1. amorphous Ga-Zn-O with Ga:Zn = 1:2, H atom (neighbours Ga at 1.68 Å (which has 4 O), Zn at 1.93 Å (3 O); nearest O at 2.60 and 2.66 Å) at an O vacancy holding one H (charge 0; as H on metal; the missing O was bonded to 1 Ga and 3 Zn; nearest metals Ga at 2.0 Å, Zn at 2.0 Å, Zn at 2.5 Å, Zn at 2.5 Å and Zn at 2.8 Å): LAK on r2SCAN geometries (remark: not checked against measurements; a learned potential made the glass; this form is never the stable one in HSE06) ¹H a_iso 45.4 MHz, weakest principal hyperfine coupling to the hydrogen-1 nucleus 42.2 MHz, middle eigenvalue of the ¹H hyperfine matrix (ordered by magnitude) 43.7 MHz, principal hyperfine parameter A_ii of ¹H (largest in magnitude) 50.4 MHz
2. low-density amorphous InGaZnO4 (4.75 g/cm³), H atom (neighbours Ga at 1.56 Å (which has 3 O); nearest O at 2.77 and 2.97 Å) at an O vacancy holding one H (charge 0; as H on metal; the missing O was bonded to 1 Ga and 2 Zn; nearest metals Ga at 1.7 Å, Zn at 2.8 Å, Zn at 2.8 Å, In at 3.0 Å and In at 3.6 Å): HSE06 on r2SCAN geometries (remark: not checked against measurements; a learned potential made the glass; this form is never the stable one in HSE06) ¹H a_iso 12.5 MHz, weakest principal hyperfine coupling to the hydrogen-1 nucleus 9.9 MHz, middle eigenvalue of the ¹H hyperfine matrix (ordered by magnitude) 10.3 MHz, principal hyperfine parameter A_ii of ¹H (largest in magnitude) 17.3 MHz